Computed values

Li<sub>2</sub>HgBr<sub>4</sub> in No. 82 by DFT-HSE06 -> formation enthalpy -1.25 eV per atom
Sc5RhAg4 in P4/mmm by DFT-PBEsol -> formation enthalpy -0.43 eV per atom
RuCoCu<sub>2</sub>Al<sub>6</sub> in No. 156 by DFT-r2SCAN -> formation enthalpy -0.42 eV per atom
Ti<sub>4</sub>ZnGa<sub>11</sub> in No. 99 by r²SCAN-L (remark: doubtful: it includes the strain energy of another functional's geometry) -> formation enthalpy -0.33 eV per atom
ZrCuGa in No. 62 by MACE-MPA-0 (machine-learned potential) -> formation enthalpy -0.47 eV per atom
TaWMo2Ge4Si4 in Imm2 by PET-OMAD-S (machine-learned potential) -> formation enthalpy -0.34 eV per atom
UNiPt4 in F-43m by DFT-r2SCAN -> formation enthalpy -0.42 eV per atom
AuAg in No. 74 by DFT-PBEsol -> formation enthalpy -0.06 eV per atom; vs experimental value: Ag0.5Au0.5 (alloy, Fm-3m): formation enthalpy -0.95 kcal/mol (solid solution)
HfTaAu in P4/nmm by optB86b-vdW (remark: doubtful: it includes the strain energy of another functional's geometry) -> formation enthalpy -0.35 eV per atom
Ba<sub>3</sub>SrO<sub>8</sub> in No. 71 by r²SCAN+D3(BJ) -> formation enthalpy -2.13 eV per atom
Sr<sub>2</sub>TcO<sub>4</sub> in No. 139 by SevenNet-l3i5 (machine-learned potential) -> formation enthalpy -2.29 eV per atom
LiH<sub>4</sub>PCO<sub>3</sub> in No. 14 by rVV10 -> formation enthalpy -1.31 eV per atom
BaPdGe in No. 198 by r²SCAN+SOC -> formation enthalpy -0.82 eV per atom
SrCaAu3Ag in C2 by TM (remark: doubtful: it includes the strain energy of another functional's geometry) -> formation enthalpy -0.44 eV per atom
Y<sub>2</sub>Ni<sub>2</sub>Cu<sub>3</sub> in No. 12 by SevenNet-l3i5 (machine-learned potential) -> formation enthalpy -0.29 eV per atom
Zr4Fe2As3 in Amm2 by PET-OMat-S (machine-learned potential) -> formation enthalpy -0.76 eV per atom